crystal  symmetry  case  method  result
Lu2SbO2  #139  -  WC  density of states within about 0.2 eV of the Fermi level 0.124 states/eV per atom
HfPd8  I4/mmm  -  hybrid DFT (HSE06)  density of states within about 0.2 eV of the Fermi level 0.604 states/eV per atom
ordered Sr0.2Ca0.8Ag  #123  -  WC  density of states within about 0.2 eV of the Fermi level 0.692 states/eV per atom
La2BaN2  #139  fixed BaY2N2 cell  TPSS  density of states within about 0.2 eV of the Fermi level 0.436 states/eV per atom
Au3Pd4Cr  #139  -  DFT (r2SCAN)  density of states within about 0.2 eV of the Fermi level 0.620 states/eV per atom; spin polarisation near the Fermi level 52.01 %; largest spin moment on one atom 3.568 μB
TaAuCu  P4/nmm  -  optB88-vdW  density of states within about 0.2 eV of the Fermi level 0.359 states/eV per atom
Pt5SnP  P4/mmm  -  DFT (r2SCAN)  density of states within about 0.2 eV of the Fermi level 0.342 states/eV per atom
Ag6Pd  #166  -  vdW-DF-C09  density of states within about 0.2 eV of the Fermi level 0.266 states/eV per atom
delta′-dititanium nitride  #141  [001] axis strained uniaxially by -1.2%  DFT (PBEsol)  density of states within about 0.2 eV of the Fermi level 0.436 states/eV per atom; energy relative to the unstrained cell 1.669 meV/atom; uniaxial stress, positive in tension -3.403 GPa
VHfS3Te  #156  -  rev-vdW-DF2  density of states within about 0.2 eV of the Fermi level 0.439 states/eV per atom; spin polarisation near the Fermi level 64.58 %; largest spin moment on one atom 1.131 μB
AlRh2YGe  #129  -  DFT (r2SCAN)  density of states within about 0.2 eV of the Fermi level 0.528 states/eV per atom
TiMo5Ge2  P-4m2  -  hybrid DFT (HSE06)  density of states within about 0.2 eV of the Fermi level 0.350 states/eV per atom